First-principles data

Task: estimate the PBEsol on HSE06 geometries result for the Sn_Si-N_i complex in Si (charge 0, spin 1/2, about Cs symmetry, nucleus: Si with 1 N at 1.73 Å and 3 Si at 2.29 to 2.65 Å, with the most spin) (remark: sensitive to the k-mesh; the isotropic part lacks core polarization).
Answer: ²⁹Si a_iso -113 MHz and axial spin-dipolar term b of the ²⁹Si A-tensor (A∥ = a_iso + 2b) -27.5 MHz

Q: What does DD-PBE0 on HSE06 geometries give for the As_Si-V_Si complex in 4H-CSi [P6_3mc] (4H polytype, charge -1, spin 1, on the quasi-cubic site of Si and the quasi-cubic site of Si, about C1 symmetry, nucleus: Si with 4 C at 1.84 to 1.90 Å, 1.84 Å from the atom with the most spin) (remark: the isotropic part lacks core polarization)?
A: The ²⁹Si a_iso is 13.2 MHz and the axial spin-dipolar term b of the ²⁹Si A-tensor (A∥ = a_iso + 2b) is -0.67 MHz.

Q: What does DD-PBE0 on HSE06 geometries give for C on N's site next to C on N's site in β-Si3N4 [P63/m] (charge -1, spin 1/2, on the N site with 3 Si at a mean 1.73 Å and the N site with 3 Si at a mean 1.73 Å, about C3h symmetry, nucleus: Si with 4 N at 1.73 Å, 3.88 Å from the atom with the most spin, mean of 3 alike) (remark: this charge is never the stable one; the isotropic part lacks core polarization)?
A: The ²⁹Si a_iso is 1.05 MHz and the axial spin-dipolar term b of the ²⁹Si A-tensor (A∥ = a_iso + 2b) is 0.17 MHz.